DFT results

* CdHg2Zn2Se5 in R3m, +1.2% biaxial strain in the (0001) plane: HSE calculated smallest direct gap 0.803 eV